Simulation summary

formula & space group & lab value & method & result \\
\hline
yttrium indium aluminum nitride (YIn$_2$AlN$_4$) & #65 & - & r2SCAN meta-GGA & density 6.930 g/cm^3; average distance from each atom to its closest neighbor 2.204 Å; cell length a 6.491 Å; length of lattice vector b 9.065 Å; c lattice constant 3.271 Å; average distance from the Y site to its 6 nearest neighbors 2.414 Å \\
B$_4$PN$_3$ & #44 & - & r2SCAN+rVV10 & density 2.223 g/cm^3; average distance from each atom to its closest neighbor 1.503 Å; cell length a 5.382 Å; length of lattice vector b 6.952 Å; c lattice constant 4.641 Å; mean N–neighbor distance (3 nearest neighbors) 1.483 Å \\
YSc$_2$In$_3$Te$_4$S$_2$ & #5 & - & r2SCAN meta-GGA & density 5.173 g/cm^3; average distance from each atom to its closest neighbor 2.891 Å; cell length a 7.135 Å; length of lattice vector b 12.40 Å; c lattice constant 8.402 Å; ∠(a, c) of the conventional cell 108.6 deg \\
Zr2Mo3N5 & P-6m2 & - & DFT (PBEsol) & density 8.392 g/cm^3; average distance from each atom to its closest neighbor 2.185 Å; cell length a 2.943 Å; c lattice constant 14.25 Å; average distance from the Zr site to its 6 nearest neighbors 2.291 Å \\
rubidium gold silver selenide (Rb$_2$AuAgSe$_2$) & #12 & - & r2SCAN meta-GGA & density 4.852 g/cm^3; average distance from each atom to its closest neighbor 2.793 Å; cell length a 15.59 Å; length of lattice vector b 5.026 Å; c lattice constant 5.538 Å; ∠(a, c) of the conventional cell 90.61 deg \\
Ga$_3$PO$_7$ & #160 & density 4.807 g/cm³ (single crystal, 293 K, X-ray density, single-crystal XRD), a = 7.885, c = 6.727 Å (trigonal) & r2SCAN meta-GGA & density 4.812 g/cm^3; average distance from each atom to its closest neighbor 1.712 Å; cell length a 7.903 Å; c lattice constant 6.739 Å; average distance from the Ga site to its 5 nearest neighbors 1.932 Å \\
SrCaBiSbO$_6$ & #146 & - & r2SCAN meta-GGA & density 6.377 g/cm^3; average distance from each atom to its closest neighbor 2.110 Å; cell length a 5.942 Å; c lattice constant 14.16 Å; mean Ca–neighbor distance (6 nearest neighbors) 2.439 Å; mean Sr–neighbor distance (6 nearest neighbors) 2.656 Å \\
Pt$_2$Ag$_2$Zn intermetallic & #139 & - & r2SCAN meta-GGA & density 14.35 g/cm^3; average distance from each atom to its closest neighbor 2.721 Å; cell length a 2.864 Å; c lattice constant 18.94 Å; average distance from the Pt site to its 13 nearest neighbors 2.829 Å \\
GaAs & P63/mmc & GaAs (cubic, F-43m): density 5.3 g/cm³ (single crystal) & DFT (PBEsol) & density 6.376 g/cm^3; average distance from each atom to its closest neighbor 2.662 Å; cell length a 3.701 Å; c lattice constant 6.352 Å; average distance from the Ga site to its 6 nearest neighbors 2.662 Å \\
SnCaN₂O₈ & C2/m & - & HSE06 hybrid DFT & density 3.920 g/cm^3; average distance from each atom to its closest neighbor 1.494 Å; cell length a 7.568 Å; length of lattice vector b 4.882 Å; c lattice constant 7.233 Å; ∠(a, c) of the conventional cell 93.54 deg \\
Ti$_4$ZnC$_2$P & #187 & - & r2SCAN meta-GGA & density 4.912 g/cm^3; average distance from each atom to its closest neighbor 2.269 Å; cell length a 3.119 Å; c lattice constant 12.51 Å; average distance from the Ti site to its 3 nearest neighbors 2.141 Å \\
TaAuZn$_2$ intermetallic & #225 & - & r2SCAN meta-GGA & density 13.62 g/cm^3; average distance from each atom to its closest neighbor 2.721 Å; cell length a 6.283 Å; average distance from the Ta site to its 8 nearest neighbors 2.721 Å \\